Formula  Space group  System  Method  Remark  Result
Ag₂ZnSnS₃Te  Cm  shear strain of +3% between the [100] and [010] directions  MACE-MPA-0 (machine-learned potential)  -  strain energy per atom 0.449 meV atom⁻¹; tangential stress 0.188 GPa
Sr3Al3Si2SbO14  P321  +1.5% biaxial strain in the (0001) plane, other dimensions held  PBEsol  -  strain energy per atom 3.567 meV atom⁻¹; mean in-plane stress (negative in compression) 3.289 GPa
InGa₂Se₄  P4̄2m  (100)-plane biaxial strain: +2.4%, cell clamped out of plane  BEEF-vdW  doubtful  strain energy per atom 5.371 meV atom⁻¹
6H-ZnS  P63mc  +2% biaxial strain in the (10-10) plane, other dimensions held  r2SCAN  -  strain energy per atom 8.287 meV atom⁻¹; mean in-plane stress (negative in compression) 3.452 GPa
scheelite-type ScVO₄  I4₁/a  [110] axis strained by -2.4%, remaining dimensions unchanged  PBEsol  -  strain energy per atom 4.960 meV atom⁻¹; uniaxial stress (tension positive) -6.083 GPa
LaNiO₃  Imma  (001)-plane biaxial strain: -4.5%, cell clamped out of plane  PET-OMat-S (machine-learned potential)  -  strain energy per atom 54.16 meV atom⁻¹; mean in-plane stress (negative in compression) -18.62 GPa
La₂Ni₄ZnGa₃  P4̄m2  +1.2% uniaxial strain parallel to [110]  MACE-MPA-0 (machine-learned potential)  -  strain energy per atom 0.179 meV atom⁻¹; uniaxial stress (tension positive) 0.270 GPa
Hf₅Zn₃  P4/mmm  -3% (001) biaxial strain  r2SCAN  doubtful  strain energy per atom 11.86 meV atom⁻¹